Calculated properties

compound	symmetry	system	method	remark	result
low-density a-InGaZnO4 (ρ = 4.75 g/cm³)	-	H atom (neighbours In at 2.28 Å (which has 5 O); nearest O at 1.90 and 2.48 Å) with the most spin in its sphere at an O vacancy holding two H (charge +1; as two H on metals; the missing O was bonded to 2 In and 1 Ga; nearest metals Ga at 1.7 Å, In at 2.0 Å, In at 2.4 Å, Ga at 3.3 Å and Zn at 3.9 Å)	r2SCAN meta-GGA	a learned potential made the glass; the structure isn't a minimum in HSE06; this form is never the stable one in HSE06	site-projected s spin magnetisation (PAW sphere) 0.282 electrons
first transition state in the aqueous cleavage of the Si-H bond of Si(OSiH3)(SiH3)2-H (a cluster model of silicon's native oxide) by water	-	3 further explicit waters, in pure water, associative path; at this point: Si-O forms and 2 H transfers	B3LYP-D4/C-PCM	-	Si(central)–H(leaving) bond length 1.488 Å; imaginary-mode frequency ν_i (magnitude) 400 cm-1; bond-forming Si–O distance 1.880 Å; angle θ between the incipient bond and the bond to the leaving group (LG) 90 deg
the product complex of the gas-phase ligand exchange TaF5 + Al(CH3)2Cl → TaClF4 + Al(CH3)2F	-	singlet	ωB97X-D3(BJ)	-	S − ΣS(free reactants) at 298 K, 1 bar -182.0 J/(mol K); r(F–Al) for the extra bond linking the two reactants 1.86 Å; F–Al Mayer BO (additional inter-reactant bond) 0.51; Hirshfeld charge of the first reactant fragment -0.08 e
RhAl (rhodium aluminide)	Pm-3m	isolated [110] nanowire with a diameter of 0.49 nm, made, 6 atoms per unit cell, composition Al3Rh3, T = 300 K, transport along the wire axis	RPBE on rescaled r2SCAN geometries	not checked against measurements; gapped, so only thermal carriers conduct and the value is very unsure	ballistic conductance 0.123 G₀; ballistic conductance per unit area 0.0491 ×10¹⁵ S/m²; ballistic conductance per unit area relative to bulk 0.117; σ/σ_bulk in the constant relaxation time approximation with τ = τ_bulk 0.0525
gas-phase dissociative electron attachment e⁻ + Si(OMe)3(OEt) → Si(OMe)3 + OEt⁻	-	-	PBE0-D3(BJ)//ωB97X-D3(BJ)	not checked against measurements	thermodynamic threshold energy at 0 K 3.54 eV
aqueous cleavage of the Si-H bond of Si-H on the dimer of a nine-atom cage cut from Si(100) and capped with H (a cluster model of silicon) by F⁻	-	3 extra explicit H2O, [etchant] = 1 M, associative pathway	r2SCAN-D4/SMD//B3LYP-D4	this method missed its lab check; the change with temperature is unreliable; B3LYP-D4 and ωB97M-V disagree, so the saddle may be misplaced; a lower path may exist	log10 of the reaction rate per bond in 1/s from the Eyring equation at 80 °C with 1 M etchant -8.4
inward diffusion of F at the Si-terminated tetragonal WSi2(112) surface	-	1.2 F atoms/nm², from its most stable site on the surface to that up to 2.15 Å deep	rev-vdW-DF2	not checked against measurements; the saddle leads to a state with a displaced host atom	attempt frequency ν_0 (T = 300 °C) 1.4e+12 s⁻¹
amorphous In-Zn oxide (In:Zn = 1:1)	-	O atom (bonded to 1 In and 3 Zn; 3.10 Å from the defect) at interstitial H (charge -1; as a hydroxyl; nearest metals In at 2.6 Å, In at 2.6 Å, Zn at 2.7 Å, In at 2.7 Å and In at 2.9 Å)	r2SCAN meta-GGA	not checked against measurements; a learned potential made the glass; it may ionize in a larger cell; metals trap two of the electrons, and in HSE06 such forms are almost never as stable as charge +1; without the cell's charged background, about 0.2 eV higher per unit of positive charge; with the core hole its sign may differ	initial-state O 1s core-level binding energy shift relative to the O average in the defect-free film -0.42 eV; initial-state oxygen 1s core-electron binding energy minus that of the same atom without the defect -0.03 eV
the 180° domain wall on (11-20) in wurtzite Ga0.750Sc0.250N	-	the armchair inversion boundary, one random arrangement of 240 sites	PBEsol on r2SCAN+rVV10 geometries	not checked against measurements	domain wall energy 270 mJ/m²; mean barrier for uniform one-step translation of the domain wall without kinks or nuclei 198 mJ/m²
CH2C(CH)CH/RuSi(110) (CsCl-type, Ru/Si-terminated)	-	-	rev-vdW-DF2	-	Bader charge on the adsorbate (net) -1.75 e; work function change upon adsorption at one adsorbate per 0.97 nm² -0.63 eV; top harmonic vibrational frequency of the adsorbed species 3118 cm-1
gas-phase dissociative electron attachment e⁻ + SiH(NEt2) → Si(NEt2) + H⁻	-	-	r2SCAN-D4//ωB97X-D3(BJ)	not checked against measurements	thermodynamic threshold energy at 0 K 2.39 eV
pristine W(110)	-	reaction HfCp(NMe2)3 → Hf(C5H5)(NMe2)2* + NMe2* (HfCp(NMe2)3 = (cyclopentadienyl)tris(dimethylamido)hafnium) at a full inhibitor layer of methanethiol (bound by MeSH → CH3S* + ½ H2; 8.1 per nm²), less one molecule per cell,, lateral cell area 1.48 nm², under 10 Pa of gas	transition-state theory on rev-vdW-DF2//r2SCAN+rVV10	not checked against measurements; from a constrained structure, not a true saddle; its electronic state is in doubt; the final products' energy is unknown; the reference layer relaxed to a lower form; with estimated vibrations	log10 of the net rate per site in s⁻¹ at 150 °C, ignoring competing reactions -59.5; log10 of the net rate per site in s⁻¹ at 250 °C, ignoring competing reactions -49.5; log10 of the net rate per site in s⁻¹ at 350 °C, ignoring competing reactions -42.7
[Hf(C2H3O2)(OH)4(H2O)]− in water	-	octahedral, singlet, ligand bound by 1 carboxyl O; ligand, in any protonation state: acetate	ωB97M-V/SMD//B3LYP-D4 with no outer waters	-	Hf IAO atomic charge 1.67 e; intrinsic atomic orbital charge on the acetate ligand -0.62 e; mean IAO partial charge on the OH ligands -0.53 e; OH2 ligand group charge from intrinsic atomic orbital analysis 0.07 e; most positive H atomic charge (IAO) 0.420 e
H:Si(110) surface	-	reaction CH3(g) + H* → CH4(g) (abstraction by a radical) at a surface Si atom, A_cell = 1.25 nm²	transition-state theory on rev-vdW-DF2//r2SCAN+rVV10	r2SCAN+rVV10 missed its lab check on barriers	log10 of the barrier-crossing rate in s⁻¹ per vacant site from the gas phase at 400 °C and 1 Torr 4.7; log10 of the barrier-crossing rate in s⁻¹ per vacant site from the gas phase at 600 °C and 1 Torr 4.7; log10 of the barrier-crossing rate in s⁻¹ per vacant site from the gas phase at 800 °C and 1 Torr 4.7; log10 of the barrier-crossing rate in s⁻¹ per vacant site from the gas phase at 1000 °C and 1 Torr 4.7
dissociative electron attachment to gas-phase MoF4Cl yielding MoF3Cl⁻ + F	-	-	ωB97M-V//ωB97X-D3(BJ)	not checked against measurements	thermodynamic threshold energy at 0 K 1.28 eV
amorphous Si3N4 with 4.3 NH2 and 4.3 NH per nm², carrying the product of N-H* + Ru(EtCp)(dmpd) → N-Ru(EtCp)* + Hdmpd	-	reaction Ru(EtCp)* + H2 → RuH(EtCp)* + H* (with that H on an atom that held the fragment), 1.16 nm² cell	ωB97M-V//r2SCAN+rVV10	not checked against measurements; a higher saddle may lie on the way; an unconfirmed saddle; its edge-sharing tetrahedra may be unusually reactive; one patch of a glass that a learned potential made; the precursor's own reaction is doubtful; the reference surface relaxed to a lower form; the slab has a lower form	TS energy relative to separated reactants 0.59 eV